First-principles data

fluorine incorporated in place of oxygen in the amorphous InGaZnO4 network (on O site, pre-defect bond distances 1.91 Å to Zn and 2.09/2.18/2.27 Å to In) was studied in HISS (remark: a learned potential made the glass; not checked against measurements; one site in one model), where its (+1/-1) CTL below the CBM equals -0.17 eV.